First-principles data

−0.25% strained InP with Cd doping of 3 × 10¹⁶ cm⁻³ | VASP (r²SCAN) (remark: the next with an even envelope) | separation from the next energy level: 9.34 meV